Computed values

With rev-vdW-DF2//r2SCAN+rVV10, we obtain for the reaction Hf(NMe2)4 → Hf(NMe2)3* + NMe2* (Hf(NMe2)4 = tetrakis(dimethylamido)hafnium) at a full inhibitor layer of p-toluidine (bound by toluidine → C7H8N* + ½ H2; 1.9 per nm²) on bare Ru(0001) slab (A = 1.57 nm² per cell) (remark: not checked against measurements; from a constrained structure, not a true saddle; the inhibitors move aside, over an unknown barrier) a transition-state energy (relative to the separated reactants) of 1.21 eV, an activation barrier (from the adsorbed state) of 1.92 eV and a shift of the transition-state energy by the inhibitor (inhibited less uninhibited surface, each at its best site) of 3.76 eV.
With r2SCAN+rVV10, we obtain for the reaction [C4H9S]* + Ru(tmm)(CO)3 → [C4H9S]Ru(tmm)(CO)2* + CO (Ru(tmm)(CO)3 = tricarbonyl(trimethylenemethane)ruthenium) at a full inhibitor layer of butanethiol (bound by BuSH + F* → C4H9S* + HF; 4.2 per nm²), less one molecule per cell, on amorphous HfO2 with 6.7 F per nm² (1.19 nm² cell) (remark: not checked against measurements; an unconfirmed saddle; one patch of a glass that a learned potential made; the slab has a lower form) a transition-state energy (relative to the separated reactants) of 1.23 eV and an activation barrier (from the adsorbed state) of 2.00 eV.
Calculations on the reaction HfCl4 → HfCl3* + Cl* at a full inhibitor layer of (3-aminopropyl)triethoxysilane (bound by APTES → SiC7H18NO2* + C2H5O*; 1.3 per nm²) on bare W(110) slab (A = 1.48 nm² per cell) with optB88-vdW//r2SCAN+rVV10 (remark: not checked against measurements; from a constrained structure, not a true saddle; the inhibitors move aside, over an unknown barrier; the reference layer relaxed to a lower form; the top may be a constrained point on the way into the layer) yield a transition-state energy (relative to the separated reactants) of 0.08 eV and a shift of the transition-state energy by the inhibitor (inhibited less uninhibited surface, each at its best site) of 2.52 eV.
With rev-vdW-DF2//r2SCAN+rVV10, we obtain for the reaction O-H* + Y(MeCp)3 → O-Y(MeCp)2* + MeCpH (Y(MeCp)3 = tris(methylcyclopentadienyl)yttrium) at a full inhibitor layer of (dimethylamino)trimethylsilane (bound by SiMe3(NMe2) + H* → SiC3H9* + C2H7N; 2.8 per nm²) on a-SiO2 (4.1 OH/nm²) (A = 1.45 nm² per cell) (remark: not checked against measurements; a spectator ligand has slipped on or left its metal; one patch of a glass that a learned potential made; the slab has a lower form) a transition-state energy (relative to the separated reactants) of 2.68 eV, an activation barrier (from the adsorbed state) of 3.37 eV and a shift of the transition-state energy by the inhibitor (inhibited less uninhibited surface, each at its best site) of 3.43 eV.
Calculations on the reaction HfI4 → HfI3* + I* at a full inhibitor layer of butylphosphonic acid (bound by BuPO3H2 → PC4H10O3* + ½ H2; 5.4 per nm²) on bare Cu(111) slab (A = 1.48 nm² per cell) with rev-vdW-DF2//r2SCAN+rVV10 (remark: not checked against measurements; a higher saddle may lie on the way; a surface atom is drawn up, over an unknown barrier; an inhibitor lifts off the surface, over an unknown barrier; an unconfirmed saddle; includes a rearrangement of the surface; the inhibitors move aside, over an unknown barrier) yield a transition-state energy (relative to the separated reactants) of -0.04 eV, an activation barrier (from the adsorbed state) of 0.30 eV and a shift of the transition-state energy by the inhibitor (inhibited less uninhibited surface, each at its best site) of 1.93 eV.
With r2SCAN+rVV10, we obtain for the reaction [C6H6N]* + WOCl4 → Cl* + [C6H6N]WOCl3 at a full inhibitor layer of aniline (bound by aniline → C6H6N* + ½ H2; 4.5 per nm²) on pristine TiN(100) (A = 1.78 nm² per cell) (remark: not checked against measurements; from a constrained structure, not a true saddle; the top may be a constrained point on the way into the layer) a transition-state energy (relative to the separated reactants) of 0.55 eV.
With rev-vdW-DF2//r2SCAN+rVV10, we obtain for the reaction MoO2Cl2 → MoOCl2(H)* + O* (in which the surface's Si-Ge bond parts, with what it took from the surface in brackets, with further changes of bonds) on Si0.5Ge0.5(100), with OH on each dimer's Si and H on its Ge, on alternate sides of the row (1.22 nm² cell) (remark: r2SCAN+rVV10 missed its lab check on barriers; one random arrangement of the alloy) a transition-state energy (relative to the separated reactants) of 0.01 eV.
Calculations on the reaction O-H* + MoO2Cl2 → O-MoO2Cl* + HCl at a full inhibitor layer of butylsilane (bound by SiH3(nBu) + H* → SiC4H11* + H2; 2.7 per nm²), less one molecule per cell, on a-Al2O3 (7.2 OH/nm²) (A = 1.11 nm² per cell) with ωB97M-V//r2SCAN+rVV10 (remark: not checked against measurements; a higher saddle may lie on the way; an unconfirmed saddle; one patch of a glass that a learned potential made; the slab has a lower form) yield a transition-state energy (relative to the separated reactants) of -0.29 eV and an activation barrier (from the adsorbed state) of 0.44 eV.